First-principles data

Crystal  Symmetry  Theory  Remark  Result  experimental value
CdTe–Zn0.375Mg0.625Te heterointerface, pseudomorphic on CdTe(110)  -  HSE06 with spin–orbit coupling  -  electron barrier from the first layer into the second 0.538 eV; hole barrier from the first layer into the second 0.308 eV; calculated first layer's gap 1.27 eV; calculated second layer's gap 2.11 eV  -
film of TaB(001) on NaMgAs(001)  -  r²SCAN+rVV10 with HSE06 band edges  this method failed a lab check: a barrier's change between two metals on one substrate  electron barrier -0.178 eV; hole barrier 1.93 eV  -
Ag(111)/ZrGeO4(001) junction  -  r²SCAN+rVV10  -  shortest distance across 2.44 Å; interface dipole 0.374 eV  -
VGa2LiN4  Pmn2_1  PBEsol  -  energy of formation -0.7 eV per atom  -
BaLaFe2O5  P4/mmm  r²SCAN  -  energy of formation -2.5 eV per atom  -
LiI(110)/AgScSe2(10-10) heterointerface  -  r²SCAN+rVV10 with HSE06 band edges  -  valence offset (film less substrate) -1.77 eV; conduction offset (film less substrate) 1.84 eV  -
film of Sn(110) on BaZrO3(100), fit 2  -  r²SCAN+rVV10 with HSE06 band edges  this method failed a lab check: a barrier's change between two metals on one substrate  electron barrier 1.50 eV; hole barrier 3.18 eV  -
film of ScPt3(100) on AlSb(100)  -  r²SCAN+rVV10 with HSE06 band edges  this method failed a lab check: a barrier's change between two metals on one substrate  electron barrier 1.31 eV; hole barrier 0.245 eV  -
SrCl2(111)/cubic ZrO2(111) junction  -  r²SCAN+rVV10  -  work of separation 0.238 J/m²; shortest distance across 2.57 Å; interface dipole 0.215 eV  -
F-43m ZnS(111)A on P-3m1 ZrSe2(0001)  -  r²SCAN+rVV10 with HSE06 band edges  -  valence offset (film less substrate) 0.139 eV; conduction offset (film less substrate) 2.70 eV  -
Na/SiGe(001) metal-semiconductor junction  -  r²SCAN with HSE06 band edges  -  electron barrier 0.865 eV; hole barrier 0.170 eV  -
P4/mmm TiAl(110) on F-43m ZnS(110)  -  r²SCAN+rVV10  -  shortest distance across 2.39 Å; interface dipole -0.308 eV  -
K2Te(110)/Cu3NbSe4(110) heterointerface, fit 2  -  r²SCAN+rVV10 with HSE06 band edges  -  valence offset (film less substrate) 0.128 eV; conduction offset (film less substrate) 0.761 eV  -
Nb2Sn2O7  C2/m  r²SCAN  -  density 5.66 g/cm³; energy above competing phases 100 meV/atom; cohesive energy 5.84 eV/atom  -
SrCl2(110)/In2Se3(10-10) junction  -  r²SCAN+rVV10  -  work of separation 0.264 J/m²; shortest distance across 2.54 Å; interface dipole -0.793 eV  -
PbI2(0001) [4H polytype]/InSe(0001) [P6_3/mmc] junction  -  r²SCAN+rVV10  -  work of separation 0.167 J/m²; shortest distance across 3.74 Å; interface dipole -0.0614 eV  -
NaBr(100)/Ba2PdF6(100) junction  -  r²SCAN+rVV10  -  work of separation 0.790 J/m²; shortest distance across 2.14 Å; interface dipole -0.616 eV  -
film of Ni2Si(001) on GaF3(10-14)  -  r²SCAN+rVV10 with HSE06 band edges  this method failed a lab check: a barrier's change between two metals on one substrate  electron barrier 2.28 eV; hole barrier 5.48 eV  -
film of Ag2F(10-10) on monoclinic Ga2O3(100)  -  r²SCAN+rVV10 with HSE06 band edges  this method failed a lab check: a barrier's change between two metals on one substrate  electron barrier 1.68 eV; hole barrier 2.49 eV  -
CoGa3(111)/hexagonal BN(0001) junction  -  r²SCAN+rVV10  -  shortest distance across 3.29 Å; interface dipole 0.581 eV  -
NaBiO3(0001)/SnO2(101) junction  -  r²SCAN+rVV10  -  work of separation 0.498 J/m²; shortest distance across 2.26 Å; interface dipole -1.16 eV  -
AgBr(111)/hexagonal CdS(10-10) junction  -  r²SCAN+rVV10  -  work of separation 0.763 J/m²; shortest distance across 2.42 Å; interface dipole 0.0198 eV  -
WSe2(0001)/GeSe(100) heterointerface  -  r²SCAN+rVV10 with HSE06 band edges  -  valence offset (film less substrate) -0.311 eV; conduction offset (film less substrate) -0.227 eV  -
F-43m ZnSe(100) on I-42m Ag2ZnSnS4(001)  -  r²SCAN+rVV10  -  work of separation 1.08 J/m²; shortest distance across 2.44 Å; interface dipole 1.05 eV  -
Pm-3m TmIn3(100) on P63mc AlN(10-10)  -  r²SCAN+rVV10  this method failed a lab check: work of separation  work of separation 1.72 J/m²  -
NaI(110)/CsS(011) heterointerface  -  r²SCAN+rVV10 with HSE06 band edges  -  valence offset (film less substrate) -1.79 eV; conduction offset (film less substrate) -0.0227 eV  -
SrO(100)/CsICl2(12-32) heterointerface  -  r²SCAN+rVV10 with HSE06 band edges  -  valence offset (film less substrate) 1.71 eV; conduction offset (film less substrate) 3.28 eV  -
RuO2(100)/CeO2(110) junction  -  r²SCAN+rVV10  this method failed a lab check: work of separation  work of separation 0.983 J/m²  -
BN  F-43m  r²SCAN  -  density 3.50 g/cm³; energy above competing phases 59 meV/atom; cohesive energy 6.81 eV/atom  density 3.45 g/cm³ (zincblende, experimental, not X-ray), cohesive energy 6.8 eV per atom (zincblende)
film of Ru(10-10) on cubic SrZrO3(100)  -  r²SCAN+rVV10 with HSE06 band edges  this method failed a lab check: a barrier's change between two metals on one substrate  electron barrier 2.14 eV; hole barrier 2.71 eV  -
GaAs0.5Sb0.5–AlAs heterointerface, pseudomorphic on In0.48Ga0.52As(001)  -  HSE06 with spin–orbit coupling  -  electron barrier from the first layer into the second 0.0632 eV; hole barrier from the first layer into the second 0.851 eV; calculated first layer's gap 0.764 eV; calculated second layer's gap 1.68 eV  -
CdF2(110)/MoO3(100) heterointerface  -  r²SCAN+rVV10 with HSE06 band edges  -  valence offset (film less substrate) 1.16 eV; conduction offset (film less substrate) 3.18 eV  -